First-principles data

| formula | space group | system | functional | remark | result |
|---|---|---|---|---|---|
| Ba4Nb2O9 | P63/m | titanium incorporated on the niobium sublattice (Ti(Nb)) | r2SCAN with HSE06 band edges | - | (0/−) thermodynamic transition level above the valence band edge 1.42 eV; (0/−) thermodynamic transition level below the conduction band edge 3.74 eV |
| YCuTe2 | P3m1 | hydrogen at an interstitial site (H(i)) | DD-RSH-CAM | - | (+/−) thermodynamic transition level above the valence band edge 0.28 eV; (+/−) thermodynamic transition level below the conduction band edge 0.92 eV |
| pyrochlore lanthanum hafnium oxide | - | vacancy on the hafnium sublattice (V(Hf)) | r2SCAN with HSE06 band edges | - | (4+/+) thermodynamic transition level above the valence band edge 1.25 eV; (4+/+) thermodynamic transition level below the conduction band edge 4.73 eV |
| dibarium germanate | P21/c | vacancy on the barium sublattice (V(Ba)), 4e (0.32, 0.66, 0.58) | HSE06 | - | (2+/0) thermodynamic transition level above the valence band edge 0.41 eV |
| ZnTi(BO3)2 | P21/c | niobium incorporated on the titanium sublattice (Nb(Ti)) | r2SCAN with HSE06 band edges | further charges may be stable | (+/0) thermodynamic transition level above the valence band edge 3.51 eV; (+/0) thermodynamic transition level below the conduction band edge 0.87 eV |
| RuPSe | P21/c | vacancy on the phosphorus sublattice (V(P)) | DD-RSH-CAM | further charges may be stable | (0/−) thermodynamic transition level above the valence band edge 0.31 eV; (0/−) thermodynamic transition level below the conduction band edge 0.32 eV; (−/2−) thermodynamic transition level above the valence band edge 0.54 eV; (−/2−) thermodynamic transition level below the conduction band edge 0.09 eV |
| sulvanite Cu3VS4 | P-43m | copper interstitial (Cu(i)) | r2SCAN with HSE06 band edges | - | (0/−) thermodynamic transition level above the valence band edge 1.82 eV; (0/−) thermodynamic transition level below the conduction band edge 0.22 eV |
| alpha-GeTe | R3m | interstitial Ge | HSE06 | - | (2+/0) thermodynamic transition level above the valence band edge 0.23 eV; (2+/0) thermodynamic transition level below the conduction band edge 0.50 eV; (0/−) thermodynamic transition level above the valence band edge 0.57 eV; (0/−) thermodynamic transition level below the conduction band edge 0.15 eV |
| cristobalite-type BAsO4 | I-4 | O vacancy | r2SCAN with HSE06 band edges | further charges may be stable | (2+/+) thermodynamic transition level above the valence band edge 1.77 eV |
| diamond-cubic germanium | - | sodium at a substitutional site (Na(Ge)) | HSE06 | - | (−/2−) thermodynamic transition level above the valence band edge 0.47 eV; (−/2−) thermodynamic transition level below the conduction band edge 0.29 eV; (2−/3−) thermodynamic transition level above the valence band edge 0.61 eV; (2−/3−) thermodynamic transition level below the conduction band edge 0.16 eV |
| ZnSnSbAs | Cc | vacancy on the antimony sublattice (V(Sb)) | DD-RSH-CAM | - | (0/−) thermodynamic transition level above the valence band edge 0.14 eV; (0/−) thermodynamic transition level below the conduction band edge 0.45 eV |
| c-elemental silicon | - | chlorine at a substitutional site (Cl(Si)) | DD-RSH-CAM | - | (2+/+) thermodynamic transition level above the valence band edge 0.16 eV; (2+/+) thermodynamic transition level below the conduction band edge 0.92 eV; (+/0) thermodynamic transition level above the valence band edge 0.76 eV; (+/0) thermodynamic transition level below the conduction band edge 0.32 eV |
| monoclinic strontium metaniobate | - | niobium interstitial (Nb(i)) | r2SCAN with HSE06 band edges | further charges may be stable | (5+/3+) thermodynamic transition level above the valence band edge 3.43 eV; (5+/3+) thermodynamic transition level below the conduction band edge 1.10 eV; (3+/2+) thermodynamic transition level above the valence band edge 3.68 eV; (3+/2+) thermodynamic transition level below the conduction band edge 0.85 eV; (2+/+) thermodynamic transition level above the valence band edge 3.84 eV; (2+/+) thermodynamic transition level below the conduction band edge 0.69 eV |
| beta-triboron silicide | - | vacancy on the silicon sublattice (V(Si)), 8h position, fractional coordinates 0, 0.15, 0.0 | DD-RSH-CAM | further charges may be stable | (0/−) thermodynamic transition level above the valence band edge 1.47 eV; (0/−) thermodynamic transition level below the conduction band edge 0.67 eV |
| chalcopyrite cadmium germanium diarsenide | - | oxygen incorporated on the arsenic sublattice (O(As)) | HSE06 | further charges may be stable | (+/−) thermodynamic transition level above the valence band edge 0.46 eV; (+/−) thermodynamic transition level below the conduction band edge 0.06 eV |
| MgIn2SnAs4 | I-42m | vacancy on the arsenic sublattice (V(As)) | DD-RSH-CAM | further charges may be stable | (+/−) thermodynamic transition level above the valence band edge 0.91 eV; (+/−) thermodynamic transition level below the conduction band edge 0.13 eV |